First-principles data

Calculations on Ni2In3 [P-3m1] (+1.2% uniaxial strain parallel to [0001]) with PBEsol yield a density of states within about 0.2 eV of the Fermi level of 0.329 states/eV per atom and a uniaxial stress, positive in tension of 2.118 GPa.
With r2SCAN, we obtain for TiPt2Al [P4/mmm] a density of states within about 0.2 eV of the Fermi level of 0.691 states/eV per atom and a mean Fermi velocity of 3.664 10⁵ m/s.
Calculations on LaLuSb2 [P4/mmm] with r2SCAN yield a density of states within about 0.2 eV of the Fermi level of 0.088 states/eV per atom, a shear modulus (Hill average) of 36.69 GPa, a Young's modulus (Hill average) of 91.28 GPa, an elastic constant C11 of 106.6 GPa, an elastic constant C12 of 54.69 GPa and an elastic constant C13 of 17.12 GPa.
With optPBE-vdW, we obtain for ZrCo2P2 [I4/mmm] a density of states within about 0.2 eV of the Fermi level of 0.468 states/eV per atom, a spin polarisation near the Fermi level of -4.84 %, a largest spin moment on one atom of 0.518 μB, a magnetocrystalline anisotropy (positive for an easy axis) of 0.033 meV/atom, a magnetocrystalline anisotropy per volume (positive for an easy axis) of 0.411 MJ/m³ and an orbital moment of the most magnetic element of 0.021 μB.
With PBEsol, we obtain for NbRuFeIn [F-43m] a density of states within about 0.2 eV of the Fermi level of 0.260 states/eV per atom, a mean Fermi velocity of 1.983 10⁵ m/s, a shear modulus (Hill average) of 96.39 GPa, a Young's modulus (Hill average) of 252.6 GPa, an elastic constant C11 of 339.3 GPa and an elastic constant C12 of 163.1 GPa.
Calculations on rocksalt PuBi with LDA yield a density of states within about 0.2 eV of the Fermi level of 4.998 states/eV per atom, a mean Fermi velocity of 0.621 10⁵ m/s, a spin polarisation near the Fermi level of 96.15 %, a shear modulus (Hill average) of 29.86 GPa, a Young's modulus (Hill average) of 77.13 GPa and an elastic constant C11 of 174.8 GPa.
With r2SCAN, we obtain for MoCl3 [Pm-3m] (external pressure of 1.5 GPa) a density of states within about 0.2 eV of the Fermi level of 1.136 states/eV per atom and a mean Fermi velocity of 3.706 10⁵ m/s.
Calculations on RuPtAg2Al4 [P4mm] with LDA yield a density of states within about 0.2 eV of the Fermi level of 0.223 states/eV per atom.
Calculations on Ag2TlFeS4 [I-4] (on the lattice of Ag2TlInS4) with OFR2 yield a density of states within about 0.2 eV of the Fermi level of 0.313 states/eV per atom, a spin polarisation near the Fermi level of 5.63 % and a largest spin moment on one atom of 3.507 μB.
With r2SCAN+D3(BJ), we obtain for TaS2 [R3m] (external pressure of 6 GPa) a density of states within about 0.2 eV of the Fermi level of 0.711 states/eV per atom and a mean Fermi velocity of 2.957 10⁵ m/s.
Calculations on Ru7RhNi2 [P3m1] with PBEsol+SOC yield a density of states within about 0.2 eV of the Fermi level of 1.005 states/eV per atom.
With HISS, we obtain for Pt4GeTe5 [R-3m] a density of states within about 0.2 eV of the Fermi level of 0.382 states/eV per atom.
Calculations on InTe2 [P-3m1] ((10-10) plane strained biaxially by +1%, remaining dimensions unchanged) with HSEsol yield a density of states within about 0.2 eV of the Fermi level of 0.519 states/eV per atom and a mean Fermi velocity of 8.012 10⁵ m/s.
With BEEF-vdW, we obtain for Zr4GaSiC2 [P-6m2] (+2.4% biaxial strain in the (10-10) plane) a density of states within about 0.2 eV of the Fermi level of 0.374 states/eV per atom.
With r2SCAN, we obtain for Mg2SnHg2S5 [R3m] (at 4 GPa) a density of states within about 0.2 eV of the Fermi level of 0.142 states/eV per atom.
Calculations on Pt4NiCu5 [P4/mmm] with vdW-DF-cx yield a density of states within about 0.2 eV of the Fermi level of 1.022 states/eV per atom, a spin polarisation near the Fermi level of -20.29 % and a largest spin moment on one atom of 0.298 μB.